First-principles data

1. WReTe4 (P-1), atomically thin sheet, 2-layer slab: HSE06+D3(BJ) vacuum work function 4.47 eV
2. TaNb2W8(001) surface (C2/m), 6.9-Å-thick slab: vdW-DF-cx vacuum work function 3.34 eV
3. Ca2ScPd3, (101) film, about 10 Å thick (on the ordered crystal's own axes), with Sr for the outermost Ca: r²SCAN vacuum work function 2.97 eV
4. Hf5C4N(100) surface (I4/m), 10.9-Å-thick slab: HSE03 (remark: doubtful) vacuum work function 3.42 eV
5. Zr3GeO(100) surface (Cmcm), 7.0-Å-thick slab: LDA vacuum work function 3.44 eV
6. Pd3NiZn2(010) surface (Cmmm), 12.7-Å-thick slab: HISS (remark: doubtful) vacuum work function 4.52 eV
7. Ti2NbIn(110) surface (Fm-3m), 11.6-Å-thick slab: vdW-DF-cx vacuum work function 4.48 eV
8. Cu3Au-type NbIr3(311) surface, 5.9-Å-thick slab: BLYP vacuum work function 3.95 eV
9. BaMgPdAl(11-20) surface (R3m), 8.9-Å-thick slab: r²SCAN vacuum work function 2.91 eV
10. HfV3C4(11-20) surface (R-3m), 7.5-Å-thick slab: GGA-PBEsol vacuum work function 3.95 eV
11. Y5Bi4Se (I4/m), (110) surface, 6.9 Å film: r²SCAN vacuum work function 3.72 eV
12. TiTa2Nb6 (C2/m), (001) surface, 5.0 Å film: r²SCAN vacuum work function 3.70 eV
13. ScZrPSe(11-20) surface (R3m), 7.3-Å-thick slab: v2-sregTM vacuum work function 3.64 eV
14. TiRu2Si (Fm-3m), (110) surface, 6.3 Å film: r²SCAN vacuum work function 4.40 eV
15. Hf8Sn(101) surface (I4/mmm), 7.8-Å-thick slab: HISS vacuum work function 3.53 eV
16. HfGeS(100) surface (P4/nmm), 5.4-Å-thick slab: GGA-PBEsol vacuum work function 4.44 eV
17. W5Mo (C2/m), (110) surface, 6.0 Å film: optB88-vdW vacuum work function 4.34 eV
18. ZrIrPtZn (I-4m2), (100) surface, 10.2 Å film: GGA-PBEsol vacuum work function 4.33 eV
19. Ag4Zn5, (100)-oriented film, around 8 Å thick, {110} surface in the parent cubic setting, substitutional Mg on the outermost Ag sites: r²SCAN vacuum work function 3.70 eV
20. Ta2Pt4Ni3, (001)-oriented film, about 8 Å thick, orientation given in the ordered crystal's axes, with ruthenium in place of the outermost nickel: v2-sregTM vacuum work function 4.51 eV
21. Pd5Zn4Al(101) surface (P4/mmm), 9.0-Å-thick slab: r²SCAN vacuum work function 4.23 eV
22. Ti4GaGeN2(11-20) surface (P-6m2), 7.5-Å-thick slab: GGA-PBEsol vacuum work function 3.47 eV
23. Mg5Ni (P4/mmm), (110) surface, 4.4 Å film: optB88-vdW vacuum work function 3.57 eV
24. CaY3(0001) surface (P63/mmc), 11.4-Å-thick slab: GGA-PBEsol vacuum work function 3.18 eV
25. Ba3Al4(100) surface (Immm), 11.4-Å-thick slab: GGA-PBEsol vacuum work function 2.72 eV
26. NiSi2P3 (Imm2), (100) surface, 5.2 Å film: WC (remark: doubtful) vacuum work function 4.99 eV
27. Hf5Zr2N2(010) surface (C2/m), 6.6-Å-thick slab: GGA-PBEsol vacuum work function 3.55 eV
28. Au5Ag6Zn (Immm), (001) surface, 6.0 Å film: BEEF-vdW vacuum work function 4.80 eV
29. NiTeS (P3m1), sheet, 1 layer: HSE06+D3(BJ) (remark: doubtful) vacuum work function 4.32 eV
30. NiTa2Se6, Bi dopant on a Se site (site 2 of 3) in a sheet, 1/18 substitution: HSE (remark: doubtful) vacuum work function 5.12 eV
31. Ba3Pd3Cu, (001)-oriented film, ~15 Å thick, indexed on the ordered crystal's axes: mBEEF vacuum work function 2.51 eV
32. 4H-Ag(11-20) surface, 5.7-Å-thick slab: r2SCAN+D3(BJ) vacuum work function 4.12 eV [measured: Ag (Fm-3m): work function 4.3 eV (bulk)]